Calculated properties

[optB88-vdW//rev-vdW-DF2] reaction Ru(hfac)2(CO)2(g) + 4 N2H4(g) → Ru(s) + 6 HCN(g) + 6 CO(g) + N2(g) + 12 HF(g), hfac: hexafluoroacetylacetonate (remark: this method missed its lab check, putting depositions too far uphill): ΔE_rxn (electronic) = 6.20 eV, ΔrG at 200 °C, pi = 1 bar for every gas = -10.45 eV, ΔrG at 300 °C, pi = 1 bar for every gas = -13.56 eV, ΔrG at 400 °C, pi = 1 bar for every gas = -16.66 eV
[r²SCAN+rVV10//rev-vdW-DF2] reaction Cu(hfac)(cod)(g) + 2/3 [AlH(CH3)2]3(g) → CuAl(s) + Al(hfac)(CH3)2(g) + cod(g) + 2 CH4(g), cod: 1,5-cyclooctadiene, hfac: hexafluoroacetylacetonate (remark: this method missed its lab check, putting depositions too far uphill): ΔE_rxn (electronic) = -3.00 eV, ΔrG at 200 °C, pi = 1 bar for every gas = -4.28 eV, ΔrG at 300 °C, pi = 1 bar for every gas = -4.56 eV, ΔrG at 400 °C, pi = 1 bar for every gas = -4.83 eV
[RPBE//rev-vdW-DF2] reaction Cu(acac)2(g) → Cu(s) + 3/2 Hacac(g) + 1/2 CH2CO(g) + 1/2 C2H2(g) + 1/2 CO(g), Hacac: acetylacetone (enol), acac: acetylacetonate (remark: this method missed its lab check, putting depositions too far uphill): ΔE_rxn (electronic) = 1.36 eV, ΔrG at 200 °C, pi = 1 bar for every gas = -0.38 eV, ΔrG at 300 °C, pi = 1 bar for every gas = -0.71 eV, ΔrG at 400 °C, pi = 1 bar for every gas = -1.03 eV
[RPBE//rev-vdW-DF2] reaction 11/3 Ni2Al3(s) + Ni(acac)2(g) → 4/3 Al2O3(s) + 25/3 NiAl(s) + 13/2 C(s) + 7/2 CH4(g), acac: acetylacetonate (remark: this method missed its lab check, putting depositions too far uphill): ΔE_rxn (electronic) = -13.19 eV, ΔrG at 200 °C, pi = 1 bar for every gas = -14.42 eV, ΔrG at 300 °C, pi = 1 bar for every gas = -14.61 eV, ΔrG at 400 °C, pi = 1 bar for every gas = -14.80 eV
[optB88-vdW//rev-vdW-DF2] reaction Ni(tmeda)Cl2(g) + 8/3 SiH3N(CH3)2(g) → NiSi2(s) + tmeda(g) + 2/3 SiHCl3(g) + 8/3 HN(CH3)2(g) + 7/3 H2(g), tmeda: tetramethylethylenediamine (remark: this method missed its lab check, putting depositions too far uphill): ΔE_rxn (electronic) = -1.14 eV, ΔrG at 200 °C, pi = 1 bar for every gas = -2.96 eV, ΔrG at 300 °C, pi = 1 bar for every gas = -3.33 eV, ΔrG at 400 °C, pi = 1 bar for every gas = -3.70 eV
[r²SCAN+rVV10//rev-vdW-DF2] the reaction Co(acac)2(g) + 16 N2O(g) → Co(s) + 10 CO2(g) + 7 H2(g) + 16 N2(g), acac: acetylacetonate (remark: this method missed its lab check, putting depositions too far uphill): ΔE_rxn (electronic) = -35.49 eV, ΔrG at 200 °C, pi = 1 bar for every gas = -48.04 eV, ΔrG at 300 °C, pi = 1 bar for every gas = -50.22 eV, ΔrG at 400 °C, pi = 1 bar for every gas = -52.45 eV
[r²SCAN+rVV10//rev-vdW-DF2] the reaction Pt(MeCp)(CH3)3(g) + 9 H2O(g) → Pt(s) + 9 CO(g) + 17 H2(g) (remark: this method missed its lab check, putting depositions too far uphill): ΔE_rxn (electronic) = 16.84 eV, ΔrG at 200 °C, pi = 1 bar for every gas = 3.64 eV, ΔrG at 300 °C, pi = 1 bar for every gas = 1.62 eV, ΔrG at 400 °C, pi = 1 bar for every gas = -0.43 eV
[RPBE//rev-vdW-DF2] reaction MoBr4(g) + 3 SiH4(g) → MoSi2(s) + SiBr4(g) + 6 H2(g) (remark: this method missed its lab check, putting depositions too far uphill): ΔE_rxn (electronic) = -2.99 eV, ΔrG at 200 °C, pi = 1 bar for every gas = -4.31 eV, ΔrG at 300 °C, pi = 1 bar for every gas = -4.54 eV, ΔrG at 400 °C, pi = 1 bar for every gas = -4.80 eV
[rev-vdW-DF2] RuF5(g) + 4 AlH(CH3)2(g) -> RuAl(s) + 2 Al(CH3)2F(g) + AlF3(g) + 4 CH4(g) (remark: this method missed its lab check, putting depositions too far uphill): ΔE_rxn (electronic) = -16.73 eV, ΔrG at 200 °C, pi = 1 bar for every gas = -16.75 eV, ΔrG at 300 °C, pi = 1 bar for every gas = -16.84 eV, ΔrG at 400 °C, pi = 1 bar for every gas = -16.92 eV
[optB88-vdW//rev-vdW-DF2] reaction Ir(C2H4)2Cp(g) + 5/6 chd(g) → Ir(s) + 25/18 C6H6(g) + 17/6 C2H4(g), chd: 1,3-cyclohexadiene (remark: this method missed its lab check, putting depositions too far uphill): ΔE_rxn (electronic) = -0.89 eV, ΔrG at 200 °C, pi = 1 bar for every gas = -2.76 eV, ΔrG at 300 °C, pi = 1 bar for every gas = -3.12 eV, ΔrG at 400 °C, pi = 1 bar for every gas = -3.47 eV
[rev-vdW-DF2] the reaction WCl6(g) + 3/2 CH3OH(g) → W(s) + 3/2 CO(g) + 6 HCl(g) (remark: this method missed its lab check, putting depositions too far uphill): ΔE_rxn (electronic) = 3.64 eV, ΔrG at 200 °C, pi = 1 bar for every gas = -0.37 eV, ΔrG at 300 °C, pi = 1 bar for every gas = -1.07 eV, ΔrG at 400 °C, pi = 1 bar for every gas = -1.76 eV
[r²SCAN+rVV10//rev-vdW-DF2] the reaction 5 Mo(C6H6)2(g) + 3 SiCl4(g) + 6 H2(g) → Mo5Si3(s) + 10 C6H6(g) + 12 HCl(g) (remark: this method missed its lab check, putting depositions too far uphill): ΔE_rxn (electronic) = -1.14 eV, ΔrG at 200 °C, pi = 1 bar for every gas = -7.34 eV, ΔrG at 300 °C, pi = 1 bar for every gas = -8.64 eV, ΔrG at 400 °C, pi = 1 bar for every gas = -9.93 eV